{"compound": "GeBiGaSe4", "space_group": "I-4m2", "system": "at a pressure of 4 GPa", "method": "DFT (PBE)", "electronic DOS g(E_F) [states/eV per atom]": 0.309}
{"compound": "Zr2Nb3C2N3", "space_group": "Cm", "system": "ε_[100] = +3%, uniaxial", "method": "r2SCAN meta-GGA", "electronic DOS g(E_F) [states/eV per atom]": 0.343}